First-principles data

With GW (G₀W₀@r2SCAN), we obtain for TeAsI [P21/m] (+2.4% biaxial strain in the (100) plane, other dimensions held) a computed min. direct gap of 1.492 eV.